* isolated Ir(ads) on biaxially strained W(110) (ε = −1.5%, compressive): PBEsol (remark: not checked against measurements) hopping diffusion barrier in the easiest direction 0.933 eV
* the aqueous equilibrium [VO2(H3PO4)(H2O)3]⁺ ⇌ [VO2(H2PO4)(H2O)3] + H⁺, ligand, in any protonation state: phosphate: r2SCAN-D4/SMD//B3LYP-D4 with 12 explicit outer waters (remark: the same calculation in ωB97M-V/SMD missed its lab check; the method's mean absolute error on like measurements is 2.6 log units; a species often fell apart among outer waters) pKa at 25 °C -3.8
* gas-phase dissociative ionization e⁻ + 1,4-C6H4F2 → C6H3F2⁺ (SMILES Fc1[c]cc(F)cc1) + H + 2 e⁻, parent molecule: 1,4-difluorobenzene: r2SCAN-D4//ωB97X-D3(BJ) thermochemical threshold energy at 0 K 13.67 eV
* polar orthorhombic (Pca21) Hf0.5Zr0.5O2 with Ca on 3.12% of the cation sites and compensating vacancies on 1.56% of the O sites, (111) film at -3% biaxial strain, one quasi-random Zr16Hf15CaO63 cell: r2SCAN (remark: not checked against measurements) computed band gap (counting any defect levels) 4.12 eV